Compound & Symmetry & Method & Remark & Electronic DOS in a window of about ±0.4 eV centered on the Fermi energy [states/eV per atom] \\
\hline
trigonal MgAg & P3m1, #156 & LAK & doubtful & 0.290 \\